| Formula | Space group | Functional | Remark | Heat of formation [eV/atom] |
|---|---|---|---|---|
| Ba2CrO6Se | Fm-3m, No. 225 | PBE+U | - | -2.2 |
| N4Sn3 | I-43d, No. 220 | PBE+D3(BJ) | - | 0.1 |
| FPbSbSn | Amm2, No. 38 | rev-vdW-DF2 | - | -0.6 |
| HfIrO8Ru2 | C2/m, No. 12 | PBE | - | -1.5 |
| CdSSeSn | R3m, No. 160 | PBE | - | -0.4 |
| BNi6Sn2 | P-62m, No. 189 | PBE | - | -0.2 |
| NaORb | P4/nmm, No. 129 | LDA | - | -1.1 |
| V3Cu3O8 | R-3m | PBE+U | - | -1.8 |
| La3Ge2N3O4 | Immm | optB88-vdW | doubtful: it includes the strain energy of another functional's geometry | -2.0 |
| LuNi5Sn | Pnma, No. 62 | PBE | - | -0.4 |
| Al2Co | P-3m1, No. 164 | PBE | - | -0.2 |
| BaSr2Zr3O9 | Cmmm | PBE | - | -3.3 |